Task: estimate the r2SCAN+rVV10 result for the etch step (*Si)3SiBr + H2O(g) → (*Si)3Si(OH) + HBr(g) (H2O replacing Br) on Si(111):Br (1 Br per top Si) (1.15 nm² surface cell) (remark: so low a frequency is only rough).
Answer: lower bound on the imaginary frequency of the transition state 139 1/cm

Task: estimate the r2SCAN+rVV10 result for the reaction O-SiF3* + H2O → O-SiF2(OH)* + HF (co-reactant's ligand exchange; following O-H* + SiF4 → O-SiF3* + HF; the grafted Si is bonded to one O of the surface) on α-cristobalite SiO2(101) slab with 4.9 single Si–OH groups per square nanometer of surface (1.63 nm² supercell).
Answer: lower bound on the imaginary frequency of the transition state 557 1/cm

Q: What does r2SCAN+rVV10 give for the reaction Cl* + H* → HCl(g) (recombinative desorption) at the two atoms of one dimer (Ge-Cl and Ge-H) on otherwise clean Si(001)-2×1, with its top three layers of Ge (2.36 nm² surface cell)?
A: The lower bound on the imaginary frequency of the transition state is 267 1/cm.